amorphous 50ZrO₂-33TiO₂-17WO₃ (mol%) | r2SCAN+rVV10 (remark: a learned potential made the glass) | density 5.34 g cm⁻³